Simulation summary

HSE06 on r²SCAN geometries gives an O atom (bonded to 1 In and 3 Zn; 3.87 Å from the defect) at an O vacancy (charge +2; the missing O was bonded to 2 In and 2 Zn; nearest metals In at 2.2 Å, Zn at 2.3 Å, Zn at 2.5 Å, In at 2.7 Å and Zn at 2.9 Å) in a-InZnO (In:Zn = 1:1) (remark: such values missed their lab check; a learned potential made the glass; includes a lasting rearrangement of the glass) a C_Q(¹⁷O) of -2.53 MHz.
RPBE on rescaled r²SCAN geometries gives decohesion between adjacent (111) planes in IrAl (space group #221) (cleavage between adjacent Al and Ir planes spaced 0.86 Å apart) (remark: not checked against measurements; may be of another magnetic state) a relaxed work of separation W_sep in the 1×1 surface cell (both surfaces combined) of 4.18 J m-2, a sum of the unrelaxed surface energies of the two cleavage faces (γ_1 + γ_2) of 4.69 J m-2 and a maximum traction under rigid separation (estimated at the r2SCAN peak-traction opening) of 29.1 GPa.
DD-PBE0 on HSE06 geometries predicts that platinum at an interstitial site (Pt_i) in alpha-Al2O3 (space group #167) (charge -1, spin 1/2, about C1 symmetry, nucleus: O with 3 Al at 1.81 to 1.94 Å and 1 Pt at 2.23 Å, 2.23 Å from the atom with the most spin) (remark: this charge is never the stable one) has an isotropic hyperfine interaction with the oxygen-17 nucleus of -108 MHz, a ¹⁷O anisotropic HFCC A_aniso (A∥ = A_iso + 2A_aniso) of -24.5 MHz, an oxygen-17 quadrupole coupling constant (QCC) of 2.19 MHz and a site spin magnetisation (Voronoi-cell integration) of 0.142 electrons.
HSE06-D3(BJ)//r²SCAN+rVV10 with a CCSD(T) cluster correction predicts that the etch step (*O)3SiH + HF(g) + H2O(g) → (*O)2SiHF + *OH + H2O(g) (HF breaking the Si-O back bond, with H2O as the proton's relay) on α-cristobalite SiO2(101) with 4.9 Si-H per nm² (1.63 nm² cell) (remark: r2SCAN+rVV10 missed its lab check on barriers) has a reaction barrier measured from the adsorbed initial state of 1.06 eV, a transition-state energy relative to the separated reactants of 0.37 eV and a backward barrier from the surface-bound products of 0.68 eV.
rev-vdW-DF2 gives the reaction Al(EtCp)I* → Al(EtCp)* + I* on Al-terminated NiAl(100) (remark: this method missed its lab check; an adsorbate's ring lies on the surface, and has nearly left its metal; close to its periodic image, so may depend on the cell's size) a reaction barrier measured from the adsorbed reactant of 0.15 eV.
r²SCAN on r²SCAN+rVV10 geometries gives an N atom (bonded to 2 C and Si, and to Ti of the surface) of intact adsorbed trimethyl(pyrrolidino)silane on hydroxylated anatase TiO2(001), with 4.7 terminal OH per nm² (coverage 0.78 per nm²) (remark: the real surface's full reconstruction is left out; at best metastable, as a reacted form is lower) a ground-state Bader charge of N of -1.42 e, a Bader charge on N in the core-hole state, including the charge of the hole of -1.29 e and an extra electrons in the adsorbate's Bader volumes with the core hole relative to the ground state (overestimate of charge transfer) of 0.19.
rev-vdW-DF2 predicts that the HfSSe/GaSe (top/bottom) heterobilayer, AbbA BcA, HfSSe layer sequence S-Hf-Se from below (stacking order: bottom → top, anions: uppercase, in-plane lattices: strained to match) (remark: not checked against measurements; sensitive to the choice of valence shells) has an interlayer distance between facing atomic planes of 3.107 Å.
DFT-r2SCAN gives diffusion of the pair of substitutional Si and a vacancy on Cu sites along the Σ5 (310)[001] symmetric tilt grain boundary in θ-CuAl2 (remark: not checked against measurements; the defect's lowest form includes an antisite, and might come apart) a defect segregation energy, E_seg, from the CuAl2 bulk to the boundary (negative for attraction) of -0.49 eV.